Simulation summary

Crystal; Symmetry; System; Method; Remark; Result; measured
CaAg2(O2)Br2; C2/m; -; the Bethe-Salpeter equation for an X-ray absorption spectrum (on r2SCAN's bands); -; Bethe–Salpeter O 1s photoabsorption cross section at the lowest-energy peak 4.72 Mb; -
orthorhombic Y₅Ge₆; #65; -; r2SCAN meta-GGA; -; "ratio of the second-largest to the largest principal plasma energy 0.53; integrated solar absorptance A_sol of an optically flat surface 48 %; T_vis (daylight, 10 nm thick film) 29 %; −ε1/ε2 at 633 nm 0.00; spectral reflectance at 633 nm 46 %; polarised reflectance contrast ΔR at 633 nm 6 points"; -
trigonal Au₂Al₇N₇; #156; -; r2SCAN meta-GGA; -; ΔEf -1.31 eV/atom; -
LaMn; Pm-3m; double counting: following, bands: r2scan, kelvin: 600, wavelength: 5000; r2SCAN+DMFT at 600 K, paramagnetic, from the conductivity under 0.5 eV; -; effective plasma frequency ωp from the DMFT optical spectral weight below 0.5 eV 3.84 eV; -
RbBa2TiO4F; I4/mcm; -; HSE06 hybrid DFT; -; computed E_gap 5.27 eV; -
rhombohedral perovskite LaGaO₃; -; -; r2SCAN meta-GGA; -; "density 7.23 g/cm^3; energy above the convex hull of competing phases -15 meV per atom; E_coh 6.02 eV/atom"; LaGaO3 (perovskite, Pnma): density 7.208 g/cm³ (from unit-cell volume)
orthorhombic MgNiAl₂; #63; -; r2SCAN meta-GGA; -; net magnetic moment μ 0.00 μ_B/atom; -
hexagonal MoSi₂N₄; #194; -; HSE06 hybrid DFT; -; ΔEf -1.00 eV/atom; -
monoclinic Be₂PH; #6; -; r2SCAN+rVV10; -; bulk modulus B0 78 GPa; -
tetragonal Sc₂MgIr₂Sb₂; #115; -; r2SCAN meta-GGA; -; "G 58 GPa; elastic modulus (E) 153 GPa"; -
Gd₂Ti₂O₇ pyrochlore; -; -; r2SCAN+U; -; mean atomic volume 12.0 Å³ per atom; -
Tl2HgS4; I-42m; -; r2SCAN+rVV10; -; net magnetic moment μ 0.00 μ_B/atom; -
Ca2V2O7; Ima2; -; r2SCAN meta-GGA; -; "max. k_t² 4.3 %; maximum longitudinal piezoelectric strain coefficient 13.0 pC/N; e33,max 2.06 C/m2; largest thin-film transverse piezoelectric coefficient e31,f 2.53 C/m2; g33,max 37.2 mV m/N; (e31,f²/ε)_max 15.4 GPa"; -
monoclinic Zr₂Mo₂C₃; #12; -; r2SCAN meta-GGA; -; computed E_gap 0.00 eV; -
Mg6Ge2C3; C2/m; temperature: 300; Boltzmann equation in r2SCAN; -; "r2SCAN direction-averaged lattice thermal conductivity κL at 300 K 6.9 W/m-K; lattice thermal conductivity along the least conductive direction at 300 K (BTE, r2SCAN) 2.91 W/m-K; anisotropy factor κ_lat(max)/κ_lat(min) at T = 300 K from the BTE with the r2SCAN meta-GGA 3.31; mean relative phonon linewidth at 300 K (BTE, r2SCAN) 1.51 %; relative coherence contribution to the lattice thermal conductivity at 300 K (BTE, r2SCAN) 4.11 %"; -
cubic NdOF; #216; -; HSE06 hybrid DFT; 4f levels left out; "computed minimum vertical gap between the valence and conduction bands 6.94 eV; computed electronic band gap Eg with SOC included 6.86 eV"; -